When wurtzite CdS in P63mc is calculated with PBE+D3(BJ) (remark: doubtful), the mean electronic relative permittivity is 6.042 and the long-wavelength refractive index (mean over directions) is 2.458. Experiment gives it an electronic permittivity of 5.4 (wurtzite) and a refractive index of 2.529 (wurtzite).
We ran PBE on Pb2AlTaO6 in P4/mmm and found that its mean electronic relative permittivity is 6.590 and its long-wavelength refractive index (mean over directions) is 2.567.
When BiTeCl in P63mc (+4.5% (0001) biaxial strain) is calculated with LDA (remark: doubtful), the mean electronic relative permittivity is 10.51 and the long-wavelength refractive index (mean over directions) is 3.242.
When Mo4Se5Te3 in Pm (-0.5% (001) biaxial strain) is calculated with PBE+D3(BJ) (remark: doubtful), the mean electronic relative permittivity is 15.79 and the long-wavelength refractive index (mean over directions) is 3.974.